Simulation summary

Calculations on N₂(ads) on CH₂CHCH₂-precovered Ru(0001) with a CH₂CHCH₂ areal density of 2.9 × 10^14 cm⁻² (A = 1.02 nm²) with rev-vdW-DF2 yield a d_min(N–Ru), adsorbate N to surface Ru of 1.94 angstrom and a N–N bond length in the adsorbate of 1.13 angstrom.